formula	space group	system	functional	result
Pt3Ba6Sb	No. 11	121Sb nuclear gamma resonance (NGR) spectrum	r2SCAN	isomer shift against InSb (Sb) 0.95 mm/s; quadrupole coupling (Sb) 2.51 mm/s; field gradient Vzz (Sb) -5.72 ×10²¹ V/m²; field gradient's asymmetry (Sb) 0.45
CaTiSbP3O12	No. 161	121Sb nuclear gamma resonance (NGR) spectrum	r2SCAN	isomer shift against InSb (Sb) -5.78 mm/s; quadrupole coupling (Sb) 17.60 mm/s; field gradient Vzz (Sb) -40.1 ×10²¹ V/m²; field gradient's asymmetry (Sb) 0.00
Ru2LaSb2	No. 139	121Sb nuclear gamma resonance (NGR) spectrum	r2SCAN	isomer shift against InSb (Sb) 1.97 mm/s; quadrupole coupling (Sb) -7.12 mm/s; field gradient Vzz (Sb) 16.2 ×10²¹ V/m²; field gradient's asymmetry (Sb) 0.00
Y2GdSbO7	No. 63	121Sb nuclear gamma resonance (NGR) spectrum	r2SCAN	isomer shift against InSb (Sb) 8.13 mm/s; quadrupole coupling (Sb) -5.90 mm/s; field gradient Vzz (Sb) 13.5 ×10²¹ V/m²; field gradient's asymmetry (Sb) 0.29
AuSb2O6	No. 136	121Sb nuclear gamma resonance (NGR) spectrum	r2SCAN	isomer shift against InSb (Sb) 7.32 mm/s; quadrupole coupling (Sb) 1.93 mm/s; field gradient Vzz (Sb) -4.41 ×10²¹ V/m²; field gradient's asymmetry (Sb) 0.57
Pt2SbTe	No. 160	121Sb nuclear gamma resonance (NGR) spectrum	r2SCAN+rVV10	isomer shift against InSb (Sb) -1.53 mm/s; quadrupole coupling (Sb) -2.36 mm/s; field gradient Vzz (Sb) 5.39 ×10²¹ V/m²; field gradient's asymmetry (Sb) 0.00
Ca8SrSb6	No. 148	121Sb nuclear gamma resonance (NGR) spectrum	r2SCAN+rVV10	isomer shift against InSb (Sb) 1.49 mm/s; quadrupole coupling (Sb) 1.17 mm/s; field gradient Vzz (Sb) -2.66 ×10²¹ V/m²; field gradient's asymmetry (Sb) 0.85
IrBa2SbN	No. 123	121Sb nuclear gamma resonance (NGR) spectrum	r2SCAN+rVV10	isomer shift against InSb (Sb) -0.08 mm/s; quadrupole coupling (Sb) -18.69 mm/s; field gradient Vzz (Sb) 42.6 ×10²¹ V/m²; field gradient's asymmetry (Sb) 0.00
tribarium diantimonide	No. 164	121Sb nuclear gamma resonance (NGR) spectrum	r2SCAN+rVV10	isomer shift against InSb (Sb) 1.11 mm/s; quadrupole coupling (Sb) 0.24 mm/s; field gradient Vzz (Sb) -0.54 ×10²¹ V/m²; field gradient's asymmetry (Sb) 0.00
V4SbTe8	F-43m	121Sb Mössbauer spectrum	r2SCAN+rVV10	isomer shift against InSb (Sb) -3.02 mm/s; quadrupole coupling (Sb) 0.00 mm/s
CuNiSb2	No. 164	121Sb nuclear gamma resonance (NGR) spectrum	r2SCAN	isomer shift against InSb (Sb) -0.60 mm/s; quadrupole coupling (Sb) -3.05 mm/s; field gradient Vzz (Sb) 6.95 ×10²¹ V/m²; field gradient's asymmetry (Sb) 0.00
Ca8Pt2Sb	C2/m	121Sb Mössbauer spectrum	r2SCAN	isomer shift against InSb (Sb) 0.76 mm/s; quadrupole coupling (Sb) -6.24 mm/s; field gradient Vzz (Sb) 14.2 ×10²¹ V/m²; field gradient's asymmetry (Sb) 0.63
Pd6CrSb	No. 123	121Sb nuclear gamma resonance (NGR) spectrum	r2SCAN	isomer shift against InSb (Sb) 0.80 mm/s; quadrupole coupling (Sb) 0.16 mm/s; field gradient Vzz (Sb) -0.37 ×10²¹ V/m²; field gradient's asymmetry (Sb) 0.00
GdPtSbO6	P312	121Sb Mössbauer spectrum	r2SCAN	isomer shift against InSb (Sb) 6.95 mm/s; quadrupole coupling (Sb) -2.71 mm/s; field gradient Vzz (Sb) 6.18 ×10²¹ V/m²; field gradient's asymmetry (Sb) 0.00
TlZn2KSb2	No. 164	121Sb nuclear gamma resonance (NGR) spectrum	r2SCAN+rVV10	isomer shift against InSb (Sb) 0.90 mm/s; quadrupole coupling (Sb) 1.71 mm/s; field gradient Vzz (Sb) -3.90 ×10²¹ V/m²; field gradient's asymmetry (Sb) 0.00
Pd5GeSb	No. 123	121Sb nuclear gamma resonance (NGR) spectrum	r2SCAN	isomer shift against InSb (Sb) 0.97 mm/s; quadrupole coupling (Sb) -1.13 mm/s; field gradient Vzz (Sb) 2.59 ×10²¹ V/m²; field gradient's asymmetry (Sb) 0.00
Bi3Ag4Ba2Sb	No. 115	121Sb nuclear gamma resonance (NGR) spectrum	r2SCAN+rVV10	isomer shift against InSb (Sb) -1.68 mm/s; quadrupole coupling (Sb) 11.49 mm/s; field gradient Vzz (Sb) -26.2 ×10²¹ V/m²; field gradient's asymmetry (Sb) 0.00
SnPd14Sb	No. 123	121Sb nuclear gamma resonance (NGR) spectrum	r2SCAN	isomer shift against InSb (Sb) 1.67 mm/s; quadrupole coupling (Sb) 2.07 mm/s; field gradient Vzz (Sb) -4.72 ×10²¹ V/m²; field gradient's asymmetry (Sb) 0.00
ZnRhRuSb	No. 216	121Sb nuclear gamma resonance (NGR) spectrum	r2SCAN	isomer shift against InSb (Sb) 2.74 mm/s; quadrupole coupling (Sb) 0.00 mm/s
K2NaSbSe4	I-42m	121Sb Mössbauer spectrum	r2SCAN+rVV10	isomer shift against InSb (Sb) 1.57 mm/s; quadrupole coupling (Sb) 0.25 mm/s; field gradient Vzz (Sb) -0.58 ×10²¹ V/m²; field gradient's asymmetry (Sb) 0.00
MnZn2SbO6	No. 11	121Sb nuclear gamma resonance (NGR) spectrum	r2SCAN	isomer shift against InSb (Sb) 7.54 mm/s; quadrupole coupling (Sb) -7.56 mm/s; field gradient Vzz (Sb) 17.2 ×10²¹ V/m²; field gradient's asymmetry (Sb) 0.78
Sn2AuSb	No. 160	121Sb nuclear gamma resonance (NGR) spectrum	r2SCAN+rVV10	isomer shift against InSb (Sb) -2.06 mm/s; quadrupole coupling (Sb) -5.33 mm/s; field gradient Vzz (Sb) 12.2 ×10²¹ V/m²; field gradient's asymmetry (Sb) 0.00
In6PdSb2	No. 189	121Sb nuclear gamma resonance (NGR) spectrum	r2SCAN+rVV10	isomer shift against InSb (Sb) -1.87 mm/s; quadrupole coupling (Sb) 3.82 mm/s; field gradient Vzz (Sb) -8.72 ×10²¹ V/m²; field gradient's asymmetry (Sb) 0.00
TlMn2SbCl8	C2/m	121Sb Mössbauer spectrum	r2SCAN+rVV10	isomer shift against InSb (Sb) -10.54 mm/s; quadrupole coupling (Sb) 0.39 mm/s; field gradient Vzz (Sb) -0.88 ×10²¹ V/m²; field gradient's asymmetry (Sb) 0.45